Computed values

OSc$_2$Zr (space group P6$_3$/mmc), (10$\bar{1}$0) facet, 13.6 Å slab / LDA / work function 3.13 eV
double perovskite CoO$_6$OsSr$_2$ (space group I4/m), (1 0 0) facet, 8.2 Å slab / PBEsol (remark: doubtful) / work function 4.54 eV
AlY (space group Pm$\bar{3}$m), (1 1 0) facet, 12.6 Å slab / HSEsol / work function 3.55 eV
N$_3$RuTa$_2$ (space group P$\bar{6}$2m), (10$\bar{1}$0) facet, 13.3 Å slab / r²SCAN+SOC / work function 4.76 eV
Ag13In2 (space group P-1), (110) surface, 7.8 Å film / HSE06 / work function 4.08 eV
CuLa$_2$Sn$_6$ (space group Amm2), (0 1 0) facet, 8.9 Å slab / r²SCAN / work function 3.98 eV
AlCaPdSi$_2$ (space group I$\bar{4}$m2), (1 0 0) facet, 8.1 Å slab / r²SCAN / work function 4.03 eV
W6Mo (space group C2/m), (110) surface, 8.7 Å film / r²SCAN / work function 4.59 eV
Ni$_2$Si (space group P4/nmm), (1 0 0) facet, 11.9 Å slab / r²SCAN / work function 4.75 eV [experiment: Ni2Si (Pnma): work function 4.9 eV]
AgAuGaSc (space group F$\bar{4}$3m), (1 1 0) facet, 9.2 Å slab / PBEsol / work function 4.14 eV
Sc$_3$Se$_2$Si (space group C2/c), (0 1 0) facet, 11.4 Å slab / PBEsol / work function 3.86 eV
NbTa$_2$ (space group I4/mmm), (1 0 0) facet, 9.8 Å slab / HSE06 / work function 3.63 eV